Crystal & Space group & Functional & Result \\
\hline
La2MgIr3Al4 & P-4m2 & r²SCAN & per-atom electron population of the occupied La(5d) states 2.2; occupied La 5d band center relative to the Fermi level -2.65 eV; per-atom electron population of the occupied La(4f) states 0.2; occupied La 4f band center relative to the Fermi level -1.92 eV; per-atom electron population of the occupied Ir(5d) states 8.2; occupied Ir 5d band center relative to the Fermi level -2.68 eV \\
CuGe2Te4 & P-42m & r2SCAN+rVV10 & N(EF) including spin-orbit coupling 0.42 per eV per atom \\
Rb3PaU3Te8 & R-3m & r2SCAN+rVV10 shifted to the HSE06 gap & calculated absorption onset relative to the band gap 0.06 eV; optical absorption edge at 10 μm⁻¹ (direct transitions only) 1.45 eV; α_direct at λ = 589 nm 9.3 per μm; limiting efficiency of a 0.5-micrometre-thick solar cell based on the direct absorption spectrum 30.5 % \\
Cs2PdSe8 & I41/acd & r2SCAN+rVV10 & effective mass of conduction electrons within the a–b plane 1.4 m₀; electron effective mass me* along the c direction 0.70 m₀ \\